Computed values

When an O atom (bonded to 4 Zn at 1.91 to 2.04 Å) in amorphous gallium zinc oxide with an atomic Ga:Zn ratio of 1:5 (defect-free, melt-quenched sample 2) is calculated with r2SCAN with semicore states (remark: such values missed their lab check; a learned potential made the glass), the ¹⁷O QCC (C_Q) is 2.10 MHz.

We ran HSE06 on r2SCAN geometries on an O atom (bonded to 2 In and 1 Ga; 3.94 Å from the defect) at interstitial H (charge -1; as H on metal; nearest metals Zn at 1.8 Å, Zn at 2.0 Å, Ga at 2.0 Å, Ga at 2.8 Å and Zn at 3.1 Å) in non-crystalline InGaZnO4 formed by cooling at 3 kelvin per picosecond (remark: such values missed their lab check; a learned potential made the glass; usually not the lowest form at this charge) and found that its ¹⁷O QCC (C_Q) is 5.08 MHz.

When an O atom (bonded to 4 Zn; 2.98 Å from the defect) at interstitial H (charge +1; as a hydroxyl; nearest metals Zn at 2.3 Å, In at 2.5 Å, Zn at 2.7 Å, Zn at 2.7 Å and Zn at 2.8 Å) in amorphous indium zinc oxide with an atomic In:Zn ratio of 1:3 is calculated with HSE06 on r2SCAN geometries (remark: such values missed their lab check; a learned potential made the glass; includes a lasting rearrangement of the glass), the ¹⁷O QCC (C_Q) is -1.91 MHz.

When an O atom (bonded to 1 In and 2 Ga at 1.82 to 2.14 Å) in amorphous indium gallium oxide with an atomic In:Ga ratio of 1:1 (defect-free, melt-quenched sample 3) is calculated with HSE06 on r2SCAN geometries (remark: such values missed their lab check; a learned potential made the glass), the ¹⁷O QCC (C_Q) is 5.72 MHz.